* gallium(III) nitride (GaN), Zn_Ga-F_N pair, charge 0, spin 1/2, about C1 symmetry, nucleus: Zn with 3 N at 1.96 to 1.98 Å and 1 F at 2.20 Å, part of the defect, 3.43 Å from the atom with the most spin: PBEsol on HSE06 geometries (remark: this charge is never the stable one; the isotropic part lacks core polarization) isotropic ⁶⁷Zn hyperfine coupling a 5.12 MHz, axial ⁶⁷Zn hyperfine coupling b (A∥ = a + 2b) 1.40 MHz